Al1 Ni5 [Pmmn] by HSE06 → density of states within about 0.4 eV of the Fermi level 0.392 states/eV per atom, spin polarisation near the Fermi level -32.63 %, largest spin moment on one atom 0.795 μB
Pd3 Ti1 Zn2 [P4/mmm] by optPBE-vdW → density of states within about 0.4 eV of the Fermi level 0.551 states/eV per atom, spin polarisation near the Fermi level 2.57 %, largest spin moment on one atom 0.370 μB
Ir5 Sn7 [I4mm], Pt-for-Ir substitution (9-fold site), 1 in 15 by PBEsol → density of states within about 0.4 eV of the Fermi level 0.363 states/eV per atom
Ti1 Zn1 Zr4 [Cmmm] by PBEsol → density of states within about 0.4 eV of the Fermi level 1.283 states/eV per atom
Ti4Ni4Ge3Si [Pm], Au substituting for Ni (site 1 of 4), 1 in 8 by HISS → density of states within about 0.4 eV of the Fermi level 0.368 states/eV per atom
Rh1 Sn4 [C2/m], neutral Rh vacancy defect, 30-atom cell by HSEsol → density of states within about 0.4 eV of the Fermi level 0.358 states/eV per atom
Hf1 Sc2 Zn6 [P6/mmm], neutral Zn vacancy defect, 27-atom cell by HSE06 → density of states within about 0.4 eV of the Fermi level 0.533 states/eV per atom
HfSi2 (hafnium disilicide) [C2/c], Rh-for-Si substitution (next to 4 Hf and 4 Si), 1 in 20 by r2SCAN → density of states within about 0.4 eV of the Fermi level 0.270 states/eV per atom
Au1 Ga2 La1 Pt1 [Cmme], Ir-for-Pt substitution, 1 in 6 by SG4 → density of states within about 0.4 eV of the Fermi level 0.574 states/eV per atom
Mg2RuPt9 [P4/mmm], Ag substituting for Pt (site 3 of 4), 1 in 18 by PBEsol → density of states within about 0.4 eV of the Fermi level 0.934 states/eV per atom
Nb3S4 [P63/m] by r²SCAN+D3(BJ)+SOC → density of states within about 0.4 eV of the Fermi level 0.401 states/eV per atom
Cu1 Nb1 Pd6 [P4/mmm], neutral Pd vacancy defect (next to 4 Nb and 8 Pd), 32-atom cell by LDA → density of states within about 0.4 eV of the Fermi level 0.740 states/eV per atom
Ag12Zn3Al [P4/mmm], neutral Ag vacancy (site 5 of 5), 32-atom cell by PBEsol → density of states within about 0.4 eV of the Fermi level 0.295 states/eV per atom
Eu1 Rb1 S2 [R-3m], P-for-S substitution, 1 in 14 by rMS-RPBEl → density of states within about 0.4 eV of the Fermi level 1.034 states/eV per atom, spin polarisation near the Fermi level 97.07 %, net spin moment of the cell 41 μB, largest spin moment on one atom 6.236 μB
Sn4GeSi9 [Cm], neutral Sn vacancy (site 4 of 4), 42-atom cell by LDA (remark: doubtful: a label or description may not fit the structure that was computed) → density of states within about 0.4 eV of the Fermi level 0.193 states/eV per atom
Ga2 N3 Ti5 [R-3m], Sn-for-Ti substitution (site 3 of 3), 20% Sn by OFR2 → density of states within about 0.4 eV of the Fermi level 0.400 states/eV per atom
Al3 Ga5 N5 P3 [P3m1] by HSE06 → density of states within about 0.4 eV of the Fermi level 0.033 states/eV per atom
fluorite-type PtSn2 [Fm-3m] by vdW-DF-cx → density of states within about 0.4 eV of the Fermi level 0.354 states/eV per atom
Ga4 In7 Sr3 [P-1] by HSE06 → density of states within about 0.4 eV of the Fermi level 0.302 states/eV per atom
N1 Zn1 Zr3 [Cmcm] by BEEF-vdW → density of states within about 0.4 eV of the Fermi level 0.683 states/eV per atom
As2 Hf1 P2 Ti3 [P3m1], C-for-P substitution (next to 6 Ti), 1 in 8 by PBEsol → density of states within about 0.4 eV of the Fermi level 0.386 states/eV per atom
Ba2 Mo1 O4 [I4/mmm], neutral Mo vacancy defect, 35-atom cell by BLYP → density of states within about 0.4 eV of the Fermi level 0.320 states/eV per atom
Pd5AgP [P4/mmm], Hg substituting for Ag, 1 in 4 by PBEsol → density of states within about 0.4 eV of the Fermi level 0.531 states/eV per atom
Ni2 Pd1 Sn1 [P4/mmm] by PBEsol → density of states within about 0.4 eV of the Fermi level 0.751 states/eV per atom, shear modulus (Hill average) 79.25 GPa, Young's modulus (Hill average) 208.1 GPa, elastic constant C11 269.3 GPa, elastic constant C12 146.4 GPa, elastic constant C13 147.4 GPa
Ga1 In1 Rh3 S2 [R-3m] by MS2 → density of states within about 0.4 eV of the Fermi level 0.378 states/eV per atom
Al1 Au3 Ba4 [Pmm2], neutral O interstitial, 32-atom cell by PBEsol → density of states within about 0.4 eV of the Fermi level 0.726 states/eV per atom
Mo4 Nb1 [I4/m] by MS0 → density of states within about 0.4 eV of the Fermi level 0.511 states/eV per atom
C4 O3 Ti8 [C2/m], Ge-for-C substitution (site 3 of 3), 1 in 8 by HSE06 → density of states within about 0.4 eV of the Fermi level 0.309 states/eV per atom
BaAu11Zn [C2/m], In substituting for Au (next to 8 Au and 2 Zn), 9.09% In by PBEsol → density of states within about 0.4 eV of the Fermi level 0.267 states/eV per atom
F6 Mg1 Na1 Rb2 [Fm-3m], Sc-for-Mg substitution, 1 in 4 by WC → density of states within about 0.4 eV of the Fermi level 1.277 states/eV per atom
Co1 Si1 Sr1 [P4/nmm], neutral Sr vacancy defect, 24-atom cell by HSE06 → density of states within about 0.4 eV of the Fermi level 0.424 states/eV per atom
Al4 Fe2 Sc1 [I4/mmm], neutral Sc on the Al site, 28-atom cell by PBEsol → density of states within about 0.4 eV of the Fermi level 0.621 states/eV per atom, spin polarisation near the Fermi level -4.82 %, net spin moment of the cell 11.22 μB, largest spin moment on one atom 1.575 μB